DFT results

the reaction CH3CCH* → CH3CC* + H* on Si-terminated Mo3Si(110) by rev-vdW-DF2 (remark: this method missed its lab check) → energy barrier for the surface reaction from the adsorbed initial state 1.02 eV, transition-state level on the energy profile, with the gas-phase reactant as zero -1.20 eV